Computed values

## ordered NaAl$_{0.25}$Ga$_{0.75}$O$_2$ [P1], lattice fixed to that of Cu$_4$AlGa$_3$O$_8$
r²SCAN results
remark: doubtful
directionally averaged hole effective mass (harmonic mean): 4.485 m0

## SnPt2Se6 [C2/m], -1% uniaxial strain along [010]
LDA results
directionally averaged hole effective mass (harmonic mean): 0.424 m0

## MgZn$_5$SeTe$_5$ [P3m1]
r²SCAN results
directionally averaged hole effective mass (harmonic mean): 0.288 m0

## ordered Mg$_{0.25}$Cd$_{0.5}$Hg$_{0.25}$S [I$\bar{4}$2m]
revTPSS results
directionally averaged hole effective mass (harmonic mean): 0.470 m0
50th-percentile optical transition energy: 5.662 eV